Q: What does rev-vdW-DF2 give for the reaction SiH2I2* → SiH2I* + I* on Ni-terminated δ-Ni2Si(100) (axes b < a < c) precovered with 5.7 Cl per nm² (1.05 nm² cell)?
A: The breaking Si-I bond distance at the TS is 3.35 Å, the absolute value of the transition-state imaginary frequency, frozen slab is 53 cm-1, the q_Bader(ads) at the TS is 0.13 e and the zero-point vibrational energy correction to the forward reaction barrier is -0.03 eV.

Task: estimate the rev-vdW-DF2 result for the reaction SiH2I2* → SiH2I* + I* on Si-terminated MnP-type RhSi(011) (axes b < a < c) precovered with 8.8 Cl per nm² (lateral cell area: 1.58 nm²) (remark: a lower path may have been missed).
Answer: breaking Si-I bond distance at the TS 2.95 Å, absolute value of the transition-state imaginary frequency, frozen slab 21 cm-1, q_Bader(ads) at the TS 0.04 e and zero-point vibrational energy correction to the forward reaction barrier 0.01 eV